Computed values

tetragonal Nb1 Ni1 Si2 [P4/nmm, #129] by HSE12s → density of states within about 0.2 eV of the Fermi level 0.201 states/eV per atom, spin polarisation near the Fermi level -21.27 %, largest spin moment on one atom 0.706 μB
orthorhombic V1 W1 [Amm2, #38], on the lattice of TiW by LAK (remark: doubtful) → density of states within about 0.2 eV of the Fermi level 1.108 states/eV per atom
SrFe2Sb2 [P-3m1] by r2SCAN → density of states within about 0.2 eV of the Fermi level 0.617 states/eV per atom, spin polarisation near the Fermi level -33.48 %, largest spin moment on one atom 3.044 μB
tetragonal Au1 Mg4 Rh1 [P4/mmm, #123] by HSE12s → density of states within about 0.2 eV of the Fermi level 0.210 states/eV per atom
tetragonal Be1 Pb1 Sb2 [I-42d, #122], +2% biaxial strain in the (100) plane, other dimensions held by PBEsol → density of states within about 0.2 eV of the Fermi level 0.155 states/eV per atom, energy relative to the unstrained cell 7.098 meV/atom, mean in-plane stress, positive in tension 1.918 GPa
tetragonal Ge2 Ir1 La1 Pd1 [I-4m2, #119] by PBEsol → density of states within about 0.2 eV of the Fermi level 0.810 states/eV per atom, shear modulus (Hill average) 38.53 GPa, Young's modulus (Hill average) 104.6 GPa, elastic constant C11 173.6 GPa, elastic constant C12 66.43 GPa, elastic constant C13 113.2 GPa
monoclinic Au1 Pb1 [P21/m, #11] by HSE06 → density of states within about 0.2 eV of the Fermi level 0.365 states/eV per atom
tetragonal Al1 Cu1 Pt2 [I4/mmm, #139] by r2SCAN → density of states within about 0.2 eV of the Fermi level 0.226 states/eV per atom, mean Fermi velocity 10.12 10⁵ m/s
Si5C3Ge2 [I-4m2], -0.8% biaxial strain in the (001) plane by optB88-vdW → density of states within about 0.2 eV of the Fermi level 0.182 states/eV per atom
tetragonal Co1 Ir1 Rh1 W1 [I-4m2, #119] by PBEsol → density of states within about 0.2 eV of the Fermi level 0.786 states/eV per atom, mean Fermi velocity 3.601 10⁵ m/s, spin polarisation near the Fermi level -16.01 %, shear modulus (Hill average) 166.9 GPa, Young's modulus (Hill average) 425.7 GPa, elastic constant C11 454.9 GPa
orthorhombic Ag1 Sn1 Zn1 Zr1 [Pmmm, #47], on the lattice of MgZrZnSn by PBEsol → density of states within about 0.2 eV of the Fermi level 0.357 states/eV per atom, mean Fermi velocity 6.222 10⁵ m/s, Drude plasma energy (mean over directions) 4.647 eV, resistivity times mean free path, ρλ (mean over directions) 15.88 10⁻¹⁶ Ω m²
Cu3BiTe4 [C2/m] by r2SCAN → density of states within about 0.2 eV of the Fermi level 0.386 states/eV per atom
orthorhombic Ag1 Sb1 Se1 [Pmn21, #31] by r2SCAN → density of states within about 0.2 eV of the Fermi level 0.333 states/eV per atom, Drude plasma energy (mean over directions) 3.744 eV, resistivity times mean free path, ρλ (mean over directions) 23.89 10⁻¹⁶ Ω m²
trigonal Ba1 Ca1 Cu2 Zn2 [P-3m1, #164] by MS-B86bl → density of states within about 0.2 eV of the Fermi level 0.573 states/eV per atom
WMoRu2 [P4/mmm] by PBEsol → density of states within about 0.2 eV of the Fermi level 1.012 states/eV per atom, mean Fermi velocity 5.254 10⁵ m/s, shear modulus (Hill average) 131.1 GPa, Young's modulus (Hill average) 345.6 GPa, elastic constant C11 540.8 GPa, elastic constant C12 140.3 GPa
tetragonal Ca1 Cu2 Mg2 [I4/mmm, #139] by PBEsol → density of states within about 0.2 eV of the Fermi level 0.480 states/eV per atom, shear modulus (Hill average) 21.67 GPa, Young's modulus (Hill average) 57.04 GPa, elastic constant C11 66.66 GPa, elastic constant C12 42.46 GPa, elastic constant C13 40.90 GPa